{"compound": "freestanding ZnO thin film with (0001) orientation and 6 cation layers derived from the wurtzite structure (P63mc)", "system": "2×2 cell, with 4 × (Cl⁻ added on the positive face and H⁺ added on the negative face) per 36 Å² cell", "method": "PBEsol on r²SCAN+rVV10 geometries", "remark": "not checked against measurements; some molecules are loosely bound and turn easily; sensitive to the arrangement of H", "vacuum level on the side the polarization points toward minus that on the opposite side [eV]": 3.04}
{"compound": "free-standing (001) slab of polar orthorhombic (Pca21) ZrO₂ with 8 cation layers", "system": "polar axis c, with 2 H2O taken up on each face per 27 Å² cell, faces named by its polarization as cut", "method": "r²SCAN+rVV10", "remark": "not checked against measurements; the film left that phase as it relaxed, and what it became depends on the search; sensitive to the arrangement of H", "vacuum level on the side the polarization points toward minus that on the opposite side [eV]": 0.00}
{"compound": "free-standing (011) slab of polar orthorhombic (Pca21) Hf₀.₅Zr₀.₅O₂ with 8 cation layers", "system": "polar axis c, Hf and Zr in alternate planes, with 4 H2O taken up on each face and 1 × (H⁺ taken off on the positive face and H⁺ added on the negative face) per 37 Å² cell", "method": "PBEsol on r²SCAN+rVV10 geometries", "remark": "not checked against measurements; some molecules are loosely bound and turn easily; sensitive to the arrangement of H", "vacuum level on the side the polarization points toward minus that on the opposite side [eV]": 0.13}